1. NiAuSn6 in R-3: AM05 N(E) within ~0.2 eV of EF 0.438 states/eV per atom
2. In5N3Sb2 in R3m: BEEF-vdW (remark: doubtful) N(E) within ~0.2 eV of EF 0.304 states/eV per atom
3. Mg3Y3RhAgCu in P-6: vdW-DF3-opt2 (remark: doubtful) N(E) within ~0.2 eV of EF 0.825 states/eV per atom
4. NiAgCu2 in P2/m: HSE12s N(E) within ~0.2 eV of EF 0.277 states/eV per atom, avg. Fermi velocity vF 9.321 10⁵ m/s